At the B2GP-PLYP-D3(BJ)//ωB97X-D3(BJ) level, the gas-phase dissociative ionization e⁻ + RhCp(NCMe) → RhCp⁺ + MeCN + 2 e⁻ (NCMe: acetonitrile) (remark: not checked against measurements) shows a reaction threshold energy from thermochemistry at 0 K of 8.34 eV.
At the r2SCAN-D4//ωB97X-D3(BJ) level, the gas-phase dissociative electron attachment e⁻ + YH(OiPr)2 → Y(OiPr)2⁻ + H (remark: not checked against measurements) shows a reaction threshold energy from thermochemistry at 0 K of 2.14 eV.
At the ωB97M-V//ωB97X-D3(BJ) level, the gas-phase dissociative electron attachment e⁻ + PdH(hfac) → PdH⁻ + hfac (hfac: hexafluoroacetylacetonato) (remark: not checked against measurements) shows a reaction threshold energy from thermochemistry at 0 K of 1.71 eV.
According to CCSD(T)//ωB97X-D3(BJ), the gas-phase ion-pair formation e⁻ + Nb(NtBu)(OH) → Nb(OH)⁻ + NtBu⁺ (rearranged) + e⁻ (remark: not checked against measurements; a ground state's spin is unsure) has a reaction threshold energy from thermochemistry at 0 K of 10.92 eV.
At the B2GP-PLYP-D3(BJ)//ωB97X-D3(BJ) level, the gas-phase dissociative ionization e⁻ + GeMe3(NiPr2) → GeMe2(NiPr2)⁺ + CH3 + 2 e⁻ (remark: not checked against measurements) shows a reaction threshold energy from thermochemistry at 0 K of 8.61 eV.
At the CCSD(T)//ωB97X-D3(BJ) level, the gas-phase dissociative electron attachment e⁻ + AlF3(thf) → AlF3⁻ + THF (thf: tetrahydrofuran) (remark: not checked against measurements) shows a reaction threshold energy from thermochemistry at 0 K of 0.76 eV.
At the CCSD(T)//ωB97X-D3(BJ) level, the gas-phase dissociative ionization e⁻ + Mo(NtBu)Cl → MoCl + NtBu⁺ (rearranged) + 2 e⁻ (remark: not checked against measurements; some of this molecule's thresholds have a large triples correction) shows a reaction threshold energy from thermochemistry at 0 K of 11.13 eV.
According to ωB97M-V//ωB97X-D3(BJ), the gas-phase dissociative ionization e⁻ + Hf(NHtBu)(OMe)3 → Hf(OMe)3⁺ + NHtBu + 2 e⁻ (remark: not checked against measurements) has a reaction threshold energy from thermochemistry at 0 K of 10.29 eV.
At the PBE0-D3(BJ)//ωB97X-D3(BJ) level, dissociative electron attachment to gas-phase MoCl₅(NiPr₂) producing MoCl₅⁻ and NiPr₂ (remark: not checked against measurements) shows a reaction threshold energy from thermochemistry at 0 K of -3.01 eV.
According to ωB97M-V//ωB97X-D3(BJ), the gas-phase dissociative electron attachment e⁻ + As(NEtMe)2(OH) → As(NEtMe)(OH)⁻ + NEtMe (remark: not checked against measurements) has a reaction threshold energy from thermochemistry at 0 K of 1.67 eV.
At the ωB97M-V//ωB97X-D3(BJ) level, the gas-phase dissociative electron attachment e⁻ + Co(EtCp)(OH) → Co(OH) + EtCp⁻ (remark: not checked against measurements; spin-contaminated) shows a reaction threshold energy from thermochemistry at 0 K of 1.76 eV.
At the ωB97M-V//ωB97X-D3(BJ) level, the gas-phase ion-pair formation e⁻ + Hf(OMe)4(OMe2) → Hf(OMe)4⁻ + Me2O⁺ + e⁻ (remark: not checked against measurements) shows a reaction threshold energy from thermochemistry at 0 K of 11.01 eV.
According to CCSD(T)//ωB97X-D3(BJ), the gas-phase dissociative ionization e⁻ + SnH3(NHtBu) → SnH3 + NHtBu⁺ (rearranged) + 2 e⁻ (remark: not checked against measurements) has a reaction threshold energy from thermochemistry at 0 K of 8.00 eV.
According to ωB97M-V//ωB97X-D3(BJ), the gas-phase dissociative ionization e⁻ + Hf(NMe2)3(OSiH3) → Hf(NMe2)3 + SiH3O⁺ (rearranged) + 2 e⁻ (remark: not checked against measurements) has a reaction threshold energy from thermochemistry at 0 K of 12.35 eV.
At the r2SCAN-D4//ωB97X-D3(BJ) level, the gas-phase dissociative electron attachment e⁻ + LaCp2H → LaCpH⁻ + Cp (remark: not checked against measurements) shows a reaction threshold energy from thermochemistry at 0 K of 3.49 eV.
According to ωB97M-V//ωB97X-D3(BJ), the gas-phase dissociative ionization e⁻ + Se(OH)(OtBu) → Se(OtBu) + OH⁺ + 2 e⁻ (remark: not checked against measurements) has a reaction threshold energy from thermochemistry at 0 K of 15.81 eV.
At the CCSD(T)//ωB97X-D3(BJ) level, the gas-phase dissociative ionization e⁻ + CrCp(NH2) → Cr(NH2)⁺ + Cp + 2 e⁻ (remark: not checked against measurements) shows a reaction threshold energy from thermochemistry at 0 K of 10.73 eV.
At the PBE0-D3(BJ)//ωB97X-D3(BJ) level, the gas-phase ion-pair formation e⁻ + SbCl2(SMe) → SbCl2⁻ + SMe⁺ (rearranged) + e⁻ (remark: not checked against measurements; a ground state's spin is unsure) shows a reaction threshold energy from thermochemistry at 0 K of 8.73 eV.
At the r2SCAN-D4//ωB97X-D3(BJ) level, the gas-phase dissociative ionization e⁻ + TiCl4(py) → TiCl3(py)⁺ + Cl + 2 e⁻ (py: pyridine) (remark: not checked against measurements) shows a reaction threshold energy from thermochemistry at 0 K of 9.96 eV.
At the ωB97M-V//ωB97X-D3(BJ) level, the gas-phase dissociative electron attachment e⁻ + Mg(OH)(Me-amd) → Mg(Me-amd)⁻ + OH (Me-amd: N,N'-dimethylacetamidinato) (remark: not checked against measurements) shows a reaction threshold energy from thermochemistry at 0 K of 4.41 eV.
At the ωB97M-V//ωB97X-D3(BJ) level, the gas-phase dissociative electron attachment e⁻ + TaCl3(OH) → TaCl2(OH)⁻ (rearranged) + Cl (remark: not checked against measurements) shows a reaction threshold energy from thermochemistry at 0 K of 3.33 eV.
At the ωB97M-V//ωB97X-D3(BJ) level, the gas-phase dissociative ionization e⁻ + SbCl3(NMe3) → SbCl2(NMe3) + Cl⁺ + 2 e⁻ (remark: not checked against measurements) shows a reaction threshold energy from thermochemistry at 0 K of 16.47 eV.
At the B2GP-PLYP-D3(BJ)//ωB97X-D3(BJ) level, the gas-phase dissociative ionization e⁻ + Ni(OH)(dmap) → Ni(dmap) + OH⁺ + 2 e⁻ (dmap: 1-dimethylamino-2-propoxo) (remark: not checked against measurements; spin-contaminated; an electronic state is unsure) shows a reaction threshold energy from thermochemistry at 0 K of 17.73 eV.
According to r2SCAN-D4//ωB97X-D3(BJ), the gas-phase ion-pair formation e⁻ + Sn(NMe2) → Sn⁻ + NMe2⁺ (rearranged) + e⁻ (remark: not checked against measurements) has a reaction threshold energy from thermochemistry at 0 K of 7.07 eV.